hexagonal Ti2GaC(0001)/orthorhombic BiVO4(010) stack
functional: r2SCAN+rVV10
smallest cross-interface atomic separation: 2.00 angstrom
interface dipole barrier: -0.117 eV